We ran HSE06 on Ti2Y2O4Se3 (I4/mmm) and found that its net magnetization is 0.0 Bohr magnetons per atom.